beta-Sr2GeN2 was studied in HSE06, where its calculated energy band gap equals 0.00 eV.
Within HSE12s, ZrTaAlC [P6_3mc, no. 186] is found to have a calculated energy band gap of 0.00 eV.